Computed values

ThAg2Cd (space group Fm-3m)
functional: DFT-r2SCAN
volume: 22.5 Å³ per atom

Zn3BeS4 (space group I-42m)
functional: DFT-r2SCAN
volume: 18.2 Å³ per atom

YBiTe3 (space group R3m)
functional: HSE06+D3
volume: 32.0 Å³ per atom

V4Ge2C (space group P-62m)
functional: DFT-r2SCAN
volume: 12.8 Å³ per atom